First-principles data

polar orthorhombic HfO2 (space group 29) with cation-site Al at 6.25% and compensating O vacancies on 1.56% of the O sublattice, (001) film at +1% biaxial strain, one quasi-random Hf30Al2O63 cell, uniform polarization reversal with oxygen crossing the cation planes, through Pbcm / r²SCAN+rVV10 / transition-state volume per cation: 32.48 Å^3 / computed E_gap (at the transition state): 4.00 eV
polar orthorhombic Hf0.5Zr0.5O2 (space group 29) with cation-site Be at 6.25% and compensating O vacancies on 3.12% of the O sublattice, stress-free, one quasi-random Hf15Zr15Be2O62 cell, uniform polarization reversal with oxygen crossing the cation planes, through Pbcm / r²SCAN+rVV10 / transition-state volume per cation: 33.02 Å^3 / computed E_gap (at the transition state): 3.86 eV
ZrO2 (polar orthorhombic, Pca2_1) co-doped with Gd on 6.25% and Ge on 3.12% of cation sites, with charge-compensating vacancies on 1.56% of the O sublattice, stress-free, one quasi-random Zr29Gd2GeO63 cell, uniform polarization reversal with the polar and spacer layers swapping roles / r²SCAN+rVV10 (remark: 4f levels left out) / transition-state volume per cation: 34.41 Å^3 / computed E_gap (at the transition state): 4.13 eV
tetragonal (P42/nmc) Hf0.5Zr0.5O2 with La on 6.25% of the cation sites and compensating vacancies on 1.56% of the O sites, clamped to the polar phase's (001) plane at -3% biaxial strain, in its own lowest orientation, one quasi-random Hf15Zr15La2O63 cell / r²SCAN+rVV10 (remark: the tetragonal cell is distorted, and is tetragonal only on average) / cell volume per cation: 33.25 Å^3 / average in-plane stress (positive = tensile, negative = compressive): -9.7 GPa
wurtzite-type Al0.75Sc0.25N with lanthanum substituted on 8.33% of the cation sites, stress-free, one quasi-random Al32Sc12La4N48 cell, uniform polarization reversal through the layered hexagonal structure / r²SCAN+rVV10 / transition-state volume per cation: 23.07 Å^3 / c/a ratio in the transition-state geometry: 1.258 / computed E_gap (at the transition state): 1.93 eV
wurtzite AlN with In on 16.7% of the cation sites and Y on 16.7% of the cation sites, stress-free, one quasi-random Al32In8Y8N48 cell / r²SCAN+rVV10 / cell volume per cation: 24.40 Å^3 / c/a: 1.583 / average internal cell parameter u, in units of c: 0.3851
wurtzite-type GaN with scandium substituted on 8.33% of the cation sites, (0001) film at -3% biaxial strain, one quasi-random Ga44Sc4N48 cell / r²SCAN+rVV10 / cell volume per cation: 22.12 Å^3 / c/a: 1.699 / average internal cell parameter u, in units of c: 0.3694 / average in-plane stress (positive = tensile, negative = compressive): -13.6 GPa
antipolar orthorhombic (Pbca) HfO2, clamped to the polar phase's (111) plane at -2% biaxial strain, in its own lowest orientation / r²SCAN+rVV10 / cell volume per cation: 32.18 Å^3 / average in-plane stress (positive = tensile, negative = compressive): -8.4 GPa